DFT results

| formula | functional | energy above the parent binary compounds [meV/atom] |
|---|---|---|
| Ga3InAs4 at +1.4% strain | PBEsol | 17.3 |
| GaIn3As4 under −0.7% strain | PBEsol | 13.2 |
| 0.95-micron-thick Al3GaSb4 with 1E15/cm³ doping | PBEsol | 3.1 |
| 10-µm-thick 3C-GaN drift layer with a doping concentration of 1 × 10¹⁶ cm⁻³ | PBEsol | 6.5 |
| 0.7-micron-thick AlGaAs2 with 5E15/cm³ doping | PBEsol | 4.4 |
| 20 µm of 3C-AlGaN2, doped to 1.4e16 cm⁻³ | PBEsol | 16.0 |
| 10-µm-thick wurtzite AlGa3N4 drift layer doped at 2×10¹⁵ cm⁻³ | PBEsol | 4.1 |
| InAs at +1.3% strain | PBEsol | 0.0 |
| zb-BP layer (thickness d = 5 µm, doping N = 2 × 10¹⁵ cm⁻³) | PBEsol | 0.0 |
| 0.5 µm of Al2GaInP4, doped to 3e16 cm⁻³ | PBEsol | 14.7 |
| AlIn3PSb3 under +1% strain | PBEsol | 104 |
| 0.8-micron-thick (GeSi)(Si) with 2E15/cm³ doping | PBEsol | 7.9 |